DFT results

Compound & Method & Zero-point energy change on adsorption [eV] & Net Bader charge on the adsorbate [e] & Work function change on adsorption (one adsorbate per 1.01 nm²) [eV] & Highest harmonic wavenumber of the adsorbate [cm-1] \\
\hline
adsorbed AlCl on Al/Rh-terminated RhAl(110) & rev-vdW-DF2 & 0.05 & 0.92 & 0.31 & 562 \\
CH3CH2CHCH2 adsorbed on Rh(111) & rev-vdW-DF2 & -0.05 & -0.10 & -0.83 & 3018 \\